Computed values

Au13Pt2 (P-1, #2), neutral Au vacancy (V_Au) (site 6 of 7), 30-site supercell; optPBE-vdW; average DOS within approximately ±0.4 eV of the Fermi level: 0.332 states/eV per atom
FeHfB4 (Cmmm, #65), (110) surface, 11.1 Å thin film; hybrid DFT (HSE06) (remark: doubtful: it includes the strain energy of another functional's geometry); specific surface energy: 3.61 J/m2